Calculated properties

| Formula | Symmetry | Case | Method | Remark | Result |
|---|---|---|---|---|---|
| the reaction RhO(CH2CHCH2)* → RhO* + CH2CHCH2* on Rh(211) | - | - | r2SCAN+rVV10//rev-vdW-DF2 | this method puts whole depositions too far uphill; the slab's lower magnetic state isn't used | reaction energy relative to isolated adsorbed species, without coadsorbate interactions -0.36 eV |
| monoclinic InGaZnO4 (IGZO) | P2/m, monoclinic | Zn-on-Ga antisite defect adjacent to a Zn-on-Ga antisite defect, with its cations ordered, in its lowest form at each charge | HSE06 | the supercell may bias an open shell's anisotropy; not checked against measurements | strain derivative of the formation energy in charge state 0 under tensile biaxial strain in the (001) plane -45 meV/%; formation energy change per unit tensile strain under [100] uniaxial stress, defect charge 0 -13 meV/% |